## TiGaRuIr in R-3m, no. 166, superlattice, 4/4 stacking
SevenNet-l3i5 (machine-learned potential) results
volume: 14.5 Å³/atom

## NaCaCl3 in R3c, no. 161
PBEsol results
hole mass (harmonic mean over directions): 1.276 m_e

## NbSeS in R3m, no. 160, superlattice, 1/1 stacking
rVV10 results
bulk modulus: 49 GPa

## Mo4C3 in R-3m, no. 166
r2SCAN results
volume: 11.4 Å³/atom

## rock-salt PbSe in Fm-3m, no. 225
PBEsol results
longitudinal speed of sound in a polycrystal: 3.361 km/s
transverse speed of sound in a polycrystal: 1.906 km/s
elastic Debye temperature: 207.0 K
lab value: longitudinal speed of sound 3200 m/s, or 3.2 km/s (300 K, ultrasonic pulse-echo), transverse speed of sound 1750 m/s (300 K, ultrasonic pulse-echo), Debye temperature 138 K (cubic, single crystal)

## Au in P6/mmm
r2SCAN-L results
density of states within about 0.4 eV of the Fermi level: 0.276 states/eV per atom

## Sc4Au2ZnAl in R-3m, no. 166
HSE06 results
calculated band gap: 0.00 eV

## HgCN2 in R-3m, no. 166
RPA@r2SCAN results
energy of formation: 0.62 eV/atom
lab value: HgCN2 (phase not stated): formation enthalpy 276 kJ/mol (298 K)

## BSe, atomically thin sheet, 2L, θ = 180°, Se atop Se
HSE06+D3 results
calculated band gap: 3.42 eV

## HgGeBiSb in I2_12_12_1, no. 24, superlattice, 1/1 stacking
r2SCAN results
energy of formation: 0.14 eV/atom

## CsCl-type RuSi
HSE06 results
volume: 12.2 Å³/atom

## ordered Hf2OsAl1.5In1.5 in P-6m2, no. 187, superlattice, 1/1 stacking
r2SCAN+SOC results
energy of formation: -0.33 eV/atom

## ordered Ta0.5Nb0.5N in Pmma, no. 51, superlattice, 1/1 stacking
PBEsol+DMFT results
largest lasting moment of a d shell in the paramagnet: 0.034 μB
largest instantaneous moment of a d shell: 1.566 μB
mass enhancement of the quasiparticles: 1.039

## MnCu4ZnAl2 in P4/mmm, no. 123
PET-OMat-S (machine-learned potential) results
elastic constant C44: 89.74 GPa
Poisson's ratio (Hill average): 0.358
longitudinal speed of sound in a polycrystal: 5.000 km/s
transverse speed of sound in a polycrystal: 2.354 km/s
elastic Debye temperature: 335.2 K

## ordered Ta0.5Nb0.5MnFe in Pmma, no. 51, superlattice, 2/2 stacking
v2-sregTM results
density of states within about 0.4 eV of the Fermi level: 1.393 states/eV per atom

## NiPtGe4 in P2/m, no. 10, superlattice, 1/1 stacking
r2SCAN results
density of states within about 0.4 eV of the Fermi level: 0.365 states/eV per atom